Computed values

| compound | symmetry | case | functional | remark | result |
|---|---|---|---|---|---|
| HfPdCuIn | F4̄3m | - | PET-OMat-S (machine-learned potential) | without LO-TO splitting | highest-frequency Γ mode without LO–TO splitting 153 cm⁻¹ |
| Mn2SiMoC4 | P3m1 | - | mBEEF | - | density of electronic states g(E) within roughly 0.2 eV on either side of the Fermi level 0.268 states/eV per atom; spin polarisation near the Fermi level 55.92 %; largest local spin magnetic moment μ_spin 3.126 Bohr magnetons |
| PdAu₂Zn | P4mm | - | PBEsol | - | lowest Γ-point phonon frequency excluding acoustic modes (imaginary reported as negative) 66.35 cm⁻¹; ab-plane electron-phonon resistivity at room temperature 5.081 micro-ohm cm; ρph(300 K) along c 4.271 micro-ohm cm; e-ph coupling constant 0.210; conduction-electron mean free path at room temperature 24.01 nm |
| RbKPtC₂ | P3m1 | - | LDA | - | ΔHf -0.02 eV per atom |
| TiAgB | Cmcm | -2.4% biaxial strain in the (100) plane | MACE-MPA-0 (machine-learned potential) | - | lowest Γ-point phonon frequency excluding acoustic modes (imaginary reported as negative) 112.4 cm⁻¹ |
| NbOIBr | P1 | - | HSE06+D3(BJ) | - | effective mass of electrons 0.91 m_e |
| Rb₂HfBr₄I₂ | C2/m | +2.4% [010] uniaxial strain | r2SCAN | - | strain energy Es 0.982 meV/atom; applied uniaxial stress (σ > 0 for tension) 0.321 GPa |
| hexagonal-diamond germanium | - | - | MACE-MPA-0 (machine-learned potential) | - | lowest Γ-point phonon frequency excluding acoustic modes (imaginary reported as negative) 75.73 cm⁻¹ |